[r2SCAN+U] monoclinic Na2CoPdO4 (sodium cobalt palladium oxide) (space group P2/m): formation energy = -1.27 eV/atom
[r2SCAN] rhombohedral Na2CeTeO6 (space group R-3): formation energy = -2.19 eV/atom
[r2SCAN] cubic Sc-Mg-Al compound ScMgAl4 (space group F-43m): formation energy = -0.24 eV/atom
[r2SCAN+rVV10] RbSbCl2F2 (space group P2/c): formation energy = -2.14 eV/atom